Calculated properties

Compound	Space group	System	Functional	Result
MgCN2 (magnesium carbodiimide)	R-3m, No. 166	(01-12) surface	r2SCAN+rVV10	E_vac − E_VBM 5.66 eV
Be2B2O5	Cmc21	-	HSE	calculated E_g 9.53 eV